Computed values

Q: What does LDA give for a (001)-oriented surface of sellaite (MgF2) (6.2 Å film)?
A: The ionization potential is 8.43 eV.

Q: What does r2SCAN+D4 give for the (11-20) surface of wurtzite AlN (P63mc) (6.3 Å film)?
A: The ionization potential is 6.02 eV.
When AlN (P63mc) is measured, the ionisation energy is 9.5 eV (air-exposed epitaxial film, unchanged after sputter and anneal, synchrotron ARUPS).

Task: estimate the revPBE+D3(BJ) result for the orthorhombic PbGeO4(010) surface (Cmmm) (6.9 Å film).
Answer: ionization potential 7.44 eV

Q: What does PBE give for a neutral vacant H site in a sheet of LiOH (24-atom cell) (remark: doubtful)?
A: The ionization potential is 5.36 eV.

Task: estimate the AM05 result for the trigonal SrZn2Sb2(11-20) surface (P-3m1) (9.0 Å film).
Answer: ionization potential 3.55 eV

Q: What does LDA give for the antifluorite Li2Te(111) surface (3.7 Å film)?
A: The ionization potential is 5.12 eV.

Task: estimate the r2SCAN result for the rhombohedral BaMgC2O6(11-20) surface (R-3m) (5.1 Å film).
Answer: ionization potential 6.73 eV

Q: What does PBEsol give for the monoclinic Sc3In2GaN6(010) surface (C2/m) (14.4 Å film)?
A: The ionization potential is 4.10 eV.

Q: What does MS2 give for the orthorhombic CsI3(001) surface (Pnma) (10.5 Å film)?
A: The ionization potential is 6.30 eV.

Task: estimate the HSE06@PBE result for a free-standing 2D crystal of orthorhombic PbSe (Cmcm) (1 layer).
Answer: ionization potential 4.84 eV

Q: What does LDA give for the monoclinic Be2CdZnTe3Se(010) surface (Cm) (4.1 Å film)?
A: The ionization potential is 5.77 eV.

Task: estimate the PBEsol result for the corundum-type In2O3(0001) surface (R-3c) (4.8 Å film).
Answer: ionization potential 5.64 eV
In the lab, In2O3 (Ia-3) shows an ionisation energy of 8.15 eV.

Task: estimate the r2SCAN result for a free-standing 2D crystal of rhombohedral GaS (R-3m) (3 layers).
Answer: ionization potential 6.01 eV
In experiments on GaS (P63/mmc), the ionisation energy is 6.5 eV.

Task: estimate the PBE result for a free-standing 2D crystal of monoclinic Mo3S4Te2 (Cm) (2 layers) (remark: doubtful).
Answer: ionization potential 3.82 eV

Task: estimate the rev-vdW-DF2 result for a sheet of WMo3O12 (Cm) (1 layer) (remark: doubtful).
Answer: ionization potential 8.76 eV

Task: estimate the PBE0@PBE result for the monoclinic BaSeS(010) surface (Cc) (9.9 Å film).
Answer: ionization potential 5.39 eV

Q: What does PBE+D3(BJ) give for a free-standing 2D crystal of rhombohedral BiSbSeTe2 (R3m) (2 layers) (remark: doubtful)?
A: The ionization potential is 4.57 eV.

Q: What does r2SCAN give for a Tl-for-Pb substitution in a sheet of PbI2 (1 in 12)?
A: The ionization potential is 6.08 eV.

Q: What does r2SCAN give for the orthorhombic SnGeSi(100) surface (Imm2) (8.2 Å film, hydrogen-capped)?
A: The ionization potential is 4.62 eV.

Q: What does HSE03 give for the orthorhombic Ga3AsN2(110) surface (Cmc2_1) (10.3 Å film)?
A: The ionization potential is 5.77 eV.

Task: estimate the LDA result for a free-standing 2D crystal of rhombohedral Bi2Te2Se (R-3m) (1 layer).
Answer: ionization potential 5.55 eV

Task: estimate the r2SCAN result for the trigonal CdHgSe2(11-20) surface (P3m1) (8.8 Å film).
Answer: ionization potential 5.93 eV

Task: estimate the PBEsol result for a sheet of Sn2Pt2S4TeSe3 (remark: doubtful).
Answer: ionization potential 5.20 eV

Task: estimate the r2SCAN result for the 2H-AlP(10-10) surface (10.1 Å film).
Answer: ionization potential 5.96 eV